changchengite (IrBiS), (110) slab, outermost layer S, subsurface Ir / DFT (r2SCAN) / half the trace of the surface stress tensor (tensile positive): 0.6 N/m
rhombohedral BiBa2SbO6, point defect V_{Bi}, growth conditions giving the lowest defect formation energy / r2SCAN with HSE06 band edges (remark: further charges may be stable) / E_form (EF at midgap): -0.49 eV